First-principles data

| formula | space group | case | method | thermopower of the undoped material at 300 K [μV/K] |
|---|---|---|---|---|
| AgCdAuGeTe4 | I-4 | temperature: 300, bands: hse06 | Boltzmann transport at a constant relaxation time (r2SCAN's bands fitted to HSE06's, with spin-orbit coupling) | -64 |